Computed values

Within r2SCAN shifted to the HSE06 gap, Na2Pd(SeO4)2 (P-1) is found to have a n (λ = 589 nm, E at 21° to c) of 1.65, a refractive index at 589 nm in a direction 22° from the a axis of 1.80 and a refractive index n at 50° from [010] (λ = 589 nm) of 1.80. monoclinic Ba2BiNbO6 (C2/m, No. 12) was studied in r2SCAN shifted to the HSE06 gap+SOC, where its n (E ∥ b, λ = 589 nm) equals 2.42, its refractive index at 589 nm in a direction 9° from the a axis equals 2.43 and its refractive index at 589 nm nearly normal to the ab plane equals 2.43. Within r2SCAN+rVV10 shifted to the HSE06 gap, CuInI4 (I-4) is found to have an ordinary-ray index of refraction at a wavelength of 589 nm of 2.36 and a RI at 589 nm (along c) of 2.42. Experimentally, PbS (Fm-3m) has a refractive index of 4.17 (long-wavelength limit, n infinity) and a refractive index of 4.19 (at 6000 nm). hexagonal PbS (P6_3/mmc, No. 194) was studied in r2SCAN+rVV10 shifted to the HSE06 gap, where its ordinary-ray index of refraction at a wavelength of 589 nm equals 3.24 and its RI at 589 nm (along c) equals 4.44. Within r2SCAN+rVV10 shifted to the HSE06 gap, trigonal KAgCeBr6 (P-31c, No. 163) is found to have an ordinary-ray index of refraction at a wavelength of 589 nm of 2.62 and a RI at 589 nm (along c) of 2.16. Within r2SCAN+rVV10 shifted to the HSE06 gap, MgHgSeS (R3m) is found to have an ordinary-ray index of refraction at a wavelength of 589 nm of 2.66 and a RI at 589 nm (along c) of 2.72. Within r2SCAN+U shifted to the HSE06 gap, triclinic Ca2TiWO6 (P-1, No. 2) is found to have a refractive index at 589 nm nearly normal to the ab plane of 0.82, a refractive index n at 32° from [010] (λ = 589 nm) of 1.27 and a refractive index at 589 nm in a direction 32° from the a axis of 1.13. Within r2SCAN shifted to the HSE06 gap+SOC, rhombohedral Pb3MgBr8 (R-3m, No. 166) is found to have an ordinary-ray index of refraction at a wavelength of 589 nm of 2.33 and a RI at 589 nm (along c) of 2.20. Within r2SCAN shifted to the HSE06 gap, orthorhombic MgScRhO4 (Imma, No. 74) is found to have a na(589 nm) of 2.14, a n (E ∥ b, λ = 589 nm) of 2.23 and a RI at 589 nm (along c) of 2.14. rhombohedral Ca4MgTe5 (R-3m, No. 166) was studied in r2SCAN+rVV10 shifted to the HSE06 gap, where its ordinary-ray index of refraction at a wavelength of 589 nm equals 2.66 and its RI at 589 nm (along c) equals 2.67. Within r2SCAN+rVV10 shifted to the HSE06 gap, orthorhombic Tl2CdGeO4 (Pmn2_1, No. 31) is found to have a na(589 nm) of 2.54, a n (E ∥ b, λ = 589 nm) of 2.25 and a RI at 589 nm (along c) of 2.30. Within r2SCAN shifted to the HSE06 gap, monoclinic La3ONS2 (C2/m, No. 12) is found to have a refractive index at 589 nm nearly normal to the ab plane of 2.43, a n (E ∥ b, λ = 589 nm) of 2.44 and a refractive index at 589 nm in a direction 4° from the a axis of 2.44.